Simulation summary

[BEEF-vdW] Fe5Co3 (P4/mmm), neutral vacant Co site (site 1 of 2), supercell size: 32 atoms: average DOS within approximately ±0.4 eV of the Fermi level = 0.586 states/eV per atom, spin polarization near EF = -44.39 %, M_tot per cell = 71.76 μB, highest spin magnetic moment among all atomic sites = 2.771 μB
[HSE] YRhInGa4 (P4/mmm), neutral In-on-Rh antisite, supercell size: 28 atoms: average DOS within approximately ±0.4 eV of the Fermi level = 0.300 states/eV per atom
[HSE] ZrIr5P (P4/mmm), neutral Ir-on-Zr antisite, supercell size: 28 atoms: average DOS within approximately ±0.4 eV of the Fermi level = 0.432 states/eV per atom
[r²SCAN] TiPtNi3Al5 (P1): average DOS within approximately ±0.4 eV of the Fermi level = 0.448 states/eV per atom
[optB88-vdW] filled beta-Mn-type Mo3Pd2N: average DOS within approximately ±0.4 eV of the Fermi level = 0.565 states/eV per atom
[HSE06+D3(BJ)] TaMo4S10 (Cm): average DOS within approximately ±0.4 eV of the Fermi level = 0.159 states/eV per atom
[HSE] Ta4Sn8Pt4PSe31 (P3m1): average DOS within approximately ±0.4 eV of the Fermi level = 0.200 states/eV per atom
[r²SCAN] Sc2RhGa8 (P4/mmm): average DOS within approximately ±0.4 eV of the Fermi level = 0.306 states/eV per atom
[GGA-PBEsol] Ta2Nb2Ru (I4/mmm), Sc at the Ta position, 1 out of 10: average DOS within approximately ±0.4 eV of the Fermi level = 0.688 states/eV per atom
[HSE12s] TaMo2 (I4/mmm), Fe at the Mo position, 1 out of 18: average DOS within approximately ±0.4 eV of the Fermi level = 0.415 states/eV per atom, spin polarization near EF = 9.10 %, M_tot per cell = 1.645 μB, highest spin magnetic moment among all atomic sites = 3.469 μB
[r²SCAN] Co2Al5 (P63/mmc), Fe substituting for Co (6-fold site), 1 in 8: average DOS within approximately ±0.4 eV of the Fermi level = 0.357 states/eV per atom
[BEEF-vdW] NbPt6Sn (P4/mmm): average DOS within approximately ±0.4 eV of the Fermi level = 0.623 states/eV per atom
[N12] Pd12Ag3Cu (P4/mmm), neutral vacant Pd site (site 2 of 5), supercell size: 32 atoms: average DOS within approximately ±0.4 eV of the Fermi level = 1.002 states/eV per atom
[r²SCAN] TiCu2Al (Fm-3m): average DOS within approximately ±0.4 eV of the Fermi level = 0.426 states/eV per atom
[r2SCAN+rVV10] TiCo6P4 (P-6m2), Cl at the P position (6-fold site), 1 out of 12: average DOS within approximately ±0.4 eV of the Fermi level = 0.806 states/eV per atom
[optB86b-vdW] Ti3Te2 (I4/mmm): average DOS within approximately ±0.4 eV of the Fermi level = 0.875 states/eV per atom
[HSE] Heusler FeCo2Ge (Fm-3m), Ni substituting for Fe, 25% Ni: average DOS within approximately ±0.4 eV of the Fermi level = 0.128 states/eV per atom, spin polarization near EF = 88.12 %, M_tot per cell = 22 μB, highest spin magnetic moment among all atomic sites = 3.311 μB
[SOGGA] La3RhAl3Sn2 (P31m), In substituting for Sn, 1 in 6: average DOS within approximately ±0.4 eV of the Fermi level = 0.519 states/eV per atom
[r²SCAN] YGa5Al (P4/mmm), neutral Ga-on-Y antisite, supercell size: 28 atoms: average DOS within approximately ±0.4 eV of the Fermi level = 0.365 states/eV per atom
[HSE] LaPdNi3B (P6/mmm), Co substituting for Ni, 1 in 18: average DOS within approximately ±0.4 eV of the Fermi level = 0.300 states/eV per atom
[r²SCAN] Cu4TiSiSe2Te4 (Cm): average DOS within approximately ±0.4 eV of the Fermi level = 0.469 states/eV per atom
[GGA-PBEsol] Pd8Si2P (C2/m): average DOS within approximately ±0.4 eV of the Fermi level = 0.322 states/eV per atom, Voigt–Reuss–Hill shear modulus = 41.16 GPa, E_VRH = 115.3 GPa, Voigt-Reuss-Hill Poisson ratio ν_VRH = 0.401, longitudinal sound velocity vl (polycrystalline) = 4.975 km/s, transverse acoustic velocity vT in polycrystalline form = 2.020 km/s
[r2SCAN+rVV10+SOC] Pt10CdSbSi2 (I4/mmm): average DOS within approximately ±0.4 eV of the Fermi level = 0.301 states/eV per atom, E_mix (ref. Pt5CdSi and Pt5SbSi, both P4/mmm) = -42.32 meV atom⁻¹
[HSE] Ni3Si4 (P-1), neutral vacant Si site (6-fold site), supercell size: 35 atoms: average DOS within approximately ±0.4 eV of the Fermi level = 0.274 states/eV per atom
[r²SCAN] SrLaNi10 (Pmmm), Ag at the Ni position (site 3 of 5), 1 out of 20: average DOS within approximately ±0.4 eV of the Fermi level = 0.904 states/eV per atom, spin polarization near EF = -59.31 %, M_tot per cell = 7.879 μB, highest spin magnetic moment among all atomic sites = 0.559 μB
[HSE] Sc4PdGa3 (Pmm2), Ta substituting for Sc (next to 7 Ga), 1 in 16: average DOS within approximately ±0.4 eV of the Fermi level = 0.545 states/eV per atom
[r²SCAN] Sc2SbSe (P-6m2): average DOS within approximately ±0.4 eV of the Fermi level = 0.477 states/eV per atom
[SCAN] PdAl2 (Fm-3m), Pt at the Pd position, 25% Pt doping (remark: doubtful): average DOS within approximately ±0.4 eV of the Fermi level = 0.313 states/eV per atom
[BEEF-vdW] Sc4AlN3 (P6_3/mmc): average DOS within approximately ±0.4 eV of the Fermi level = 0.268 states/eV per atom
[r²SCAN] Sc2SbS (R3m), neutral Sc vacancy (site 2 of 2), 28-atom cell: average DOS within approximately ±0.4 eV of the Fermi level = 0.540 states/eV per atom
[LDA] MgLaCuGa (F-43m), neutral La-on-Mg antisite, supercell size: 32 atoms: average DOS within approximately ±0.4 eV of the Fermi level = 0.476 states/eV per atom
[r2SCAN+SOC] MgCuIn4 (I4/mcm), Au substituting for Cu, 1 in 4: average DOS within approximately ±0.4 eV of the Fermi level = 0.277 states/eV per atom